Calculated properties

According to r²SCAN+D3(BJ)-ATM, BiSbNb<sub>2</sub>O<sub>8</sub> (I-4) has a formation energy of -2.23 eV per atom.

At the DFT (LDA) level, Au<sub>3</sub>NbSe<sub>2</sub>STe (Cm) shows a formation energy of -0.15 eV per atom.

According to DFT-PBEsol, CoNiTe<sub>2</sub>O<sub>2</sub> (P4mm) ((001) in-plane biaxial strain of -2.4%) has a lowest optical phonon at the zone centre (negative if imaginary) of 45.09 cm⁻¹.

At the HISS level, Sc<sub>6</sub>InN<sub>7</sub> (Immm) shows a volume of 11.4 Å³ per atom.

At the PET-OMAD-S (machine-learned potential) level, SrIr<sub>2</sub>As<sub>2</sub> (I4/mmm) shows a shear modulus (Hill average) of 26.13 GPa, a Young's modulus (Hill average) of 71.00 GPa, an elastic constant C11 of 188.7 GPa, an elastic constant C12 of 77.64 GPa, an elastic constant C13 of 60.36 GPa and an elastic constant C33 of 75.51 GPa.

At the hybrid DFT (HSE06) level, SrPtZn (P63/mmc) shows a calculated band gap of 0.00 eV.

At the MACE-MPA-0 (machine-learned potential) level, Ta<sub>2</sub>V<sub>3</sub>Ge (R-3m) shows a shear modulus (Hill average) of 90.12 GPa, a Young's modulus (Hill average) of 232.5 GPa, an elastic constant C11 of 289.0 GPa, an elastic constant C12 of 132.7 GPa, an elastic constant C13 of 120.2 GPa and an elastic constant C33 of 336.6 GPa.

According to PET-OMAD-S (machine-learned potential), Cu3Sn (P63/mmc) (+2% biaxial strain in the (0001) plane, other dimensions held) (remark: without LO-TO splitting) has a highest zone-center phonon of 204 cm⁻¹.

At the MACE-MPA-0 (machine-learned potential) level, PbAg₂BeO₄ (I4̄, no. 82) shows a formation energy of -1.06 eV per atom.

At the hybrid DFT (HSE06) level, Pd<sub>2</sub>CuAs (Fm-3m) shows a volume of 14.4 Å³ per atom.

According to SCAN+rVV10, Pt2Si2S3O3 (Cm) has an electron effective mass of 0.79 electron masses.

At the MS0 level, La<sub>2</sub>NiZn (Amm2) ((001) in-plane biaxial strain of -1.5%) shows a volume of 24.7 Å³ per atom.